DFT results

BeHg2Zn2Se5 [I-4m2], +2.4% uniaxial strain along [100] by DFT-r2SCAN => energy relative to the unstrained cell 2.779 meV/atom, uniaxial stress, positive in tension 1.534 GPa
ZnCdMg2Se2S2 [C2, monoclinic] by DD-r²SCANH => computed band gap 3.71 eV
Sn2Cd2Sr [I4/mmm, tetragonal] by DFT (LDA) => volume 26.6 Å³/atom
BiKFr2H2F4 [I4/mmm, tetragonal] by r²SCAN+D3(BJ) => lowest optical phonon at the zone centre (negative if imaginary) -29.51 cm⁻¹, mean electronic relative permittivity 2.914, long-wavelength refractive index (mean over directions) 1.707, birefringence (extraordinary less ordinary index) 0.186